Y8Ni2Pd (C2/m, #12) by r2SCAN => average QTAIM charge of Y 1.05 e, average QTAIM charge of Ni -2.75 e, average QTAIM charge of Pd -2.92 e
Ca2Ni4ZnSb3 (P-4m2, #115) by r2SCAN => average QTAIM charge of Ca 1.41 e, average QTAIM charge of Ni -0.42 e, average QTAIM charge of Zn 0.08 e, average QTAIM charge of Sb -0.41 e
Ni2GaGe2 (Pmmn, #59) by r2SCAN => average QTAIM charge of Ni -0.29 e, average QTAIM charge of Ga 0.43 e, average QTAIM charge of Ge 0.08 e
CaN2 (C2/c) by r2SCAN => average QTAIM charge of Ca 1.50 e, average QTAIM charge of N -0.75 e